Calculated properties

DFT-r2SCAN predicts that an O vacancy with added 2 F near the interface of amorphous HfO2 on amorphous SiO2 (0.3 Å into the amorphous HfO2 from interface 1) (remark: one site in one model; a lower structure may be missing; not checked against measurements) has a binding energy (positive if bound) relative to 2 separate atoms of interstitial F 4.8 Å into the amorphous SiO2 (Fermi level at the VBM of amorphous HfO2) of 5.64 eV.